{"formula": "orthorhombic TiTaB₃", "sg": "Cmcm, orthorhombic", "case": "(001) face, 10.7 Å thin film", "xc": "optB88-vdW", "remark": "doubtful: it includes the strain energy of another functional's geometry", "surface energy [J/m2]": 3.86}
{"formula": "TiIrO4", "sg": "Pmn21", "case": "(010) surface, 9.1 Å film", "xc": "HSE06", "remark": "doubtful: it includes the strain energy of another functional's geometry", "surface energy [J/m2]": 0.94}
{"formula": "Y5TiN6", "sg": "C2/m", "case": "(010) surface, 10.1 Å film", "xc": "HSE06", "remark": "doubtful: it includes the strain energy of another functional's geometry", "surface energy [J/m2]": 1.84}
{"formula": "triclinic Ag₈Cu", "sg": "P-1, triclinic", "case": "(001) face, 12.2 Å thin film", "xc": "r²SCAN+D3(BJ)-ATM", "remark": "doubtful: it includes the strain energy of another functional's geometry", "surface energy [J/m2]": 1.29}
{"formula": "rhombohedral LuLaO₂", "sg": "R-3m, rhombohedral", "case": "(11-20) face, 5.1 Å thin film", "xc": "HSE06", "remark": "doubtful: it includes the strain energy of another functional's geometry", "surface energy [J/m2]": 1.44}
{"formula": "cubic SnPo", "sg": "F-43m, cubic", "case": "(110) face, 10.2 Å thin film", "xc": "LDA", "remark": "doubtful: the cells may differ in a second way, such as a distortion that only some of them made, so their differences needn't come from the stated change", "surface energy [J/m2]": 0.12}
{"formula": "monoclinic FrAsH", "sg": "C2/m, monoclinic", "case": "(010) face, 11.5 Å thin film", "xc": "r2SCAN", "surface energy [J/m2]": 0.34}
{"formula": "monoclinic Ag₂In₅Sn", "sg": "Cm, monoclinic", "case": "(010) face, 6.4 Å thin film", "xc": "MACE-MPA-0 (machine-learned potential)", "surface energy [J/m2]": 0.31}
{"formula": "tetragonal RhNiP", "sg": "P4/nmm, tetragonal", "case": "(100) face, 3.5 Å thin film", "xc": "LDA", "remark": "doubtful: it includes the strain energy of another functional's geometry", "surface energy [J/m2]": 2.04}
{"formula": "trigonal Y₂ZrRh₃", "sg": "P-3m1, trigonal", "case": "(10-10) face, 16.3 Å thin film", "xc": "r²SCAN+SOC", "remark": "doubtful: it includes the strain energy of another functional's geometry", "surface energy [J/m2]": 1.37}
{"formula": "monoclinic Ag₂Sn₃Se₈", "sg": "C2/m, monoclinic", "case": "(100) face, 12.5 Å thin film", "xc": "HISS", "remark": "doubtful: it includes the strain energy of another functional's geometry", "surface energy [J/m2]": -0.03}
{"formula": "hexagonal MgYTl", "sg": "P-62m, hexagonal", "case": "(10-10) face, 19.4 Å thin film", "xc": "vdW-DF-C09", "remark": "doubtful: it includes the strain energy of another functional's geometry", "surface energy [J/m2]": 1.47}
{"formula": "K2HgSnSe4", "sg": "I-42m", "case": "(100) surface, 12.0 Å film", "xc": "HISS", "remark": "doubtful: it includes the strain energy of another functional's geometry", "surface energy [J/m2]": 0.19}
{"formula": "Co6GaAl5", "sg": "Cmmm", "case": "(010) surface, 12.0 Å film", "xc": "MACE-MPA-0 (machine-learned potential)", "surface energy [J/m2]": 2.09}
{"formula": "trigonal Fr₂ThI₆", "sg": "P-3m1, trigonal", "case": "(10-10) face, 7.3 Å thin film", "xc": "r2SCAN", "surface energy [J/m2]": 0.08}
{"formula": "SrIn2SnO6", "sg": "R-3", "case": "(11-20) surface, 11.1 Å film", "xc": "r²SCAN+rVV10", "surface energy [J/m2]": 1.30}
{"formula": "Fr2VOF5", "sg": "I4mm", "case": "(100) surface, 12.7 Å film", "xc": "HSE06", "surface energy [J/m2]": 0.11}
{"formula": "tetragonal CrZn₄", "sg": "I4/m, tetragonal", "case": "(110) face, 4.2 Å thin film", "xc": "MACE-MPA-0 (machine-learned potential)", "surface energy [J/m2]": 0.88}
{"formula": "FeAs4", "sg": "C2/m", "case": "(001) surface, 4.6 Å film", "xc": "HSE06", "remark": "doubtful: it includes the strain energy of another functional's geometry", "surface energy [J/m2]": 0.97}
{"formula": "LaPt4Zn2Al", "sg": "R-3m", "case": "(10-10) surface, 4.9 Å film", "xc": "PET-MAD-S 1.6 (machine-learned potential)", "surface energy [J/m2]": 1.39}
{"formula": "hexagonal MoNi₅", "sg": "P-62m, hexagonal", "case": "(10-10) face, 15.1 Å thin film", "xc": "LDA", "remark": "doubtful: it includes the strain energy of another functional's geometry", "surface energy [J/m2]": 3.05}
{"formula": "YScZnIn", "sg": "F-43m", "case": "(110) surface, 10.0 Å film", "xc": "LDA", "remark": "doubtful: it includes the strain energy of another functional's geometry", "surface energy [J/m2]": 1.29}
{"formula": "tetragonal Ba₂Y₂Bi₂S", "sg": "I4/mmm, tetragonal", "case": "(100) face, 7.7 Å thin film", "xc": "PET-OMat-S (machine-learned potential)", "surface energy [J/m2]": 0.47}
{"formula": "monoclinic MnZnF₄", "sg": "P2₁/c, monoclinic", "case": "(010) face, 9.6 Å thin film", "xc": "LDA+U", "remark": "not the ground state; doubtful: it includes the strain energy of another functional's geometry", "surface energy [J/m2]": 0.75}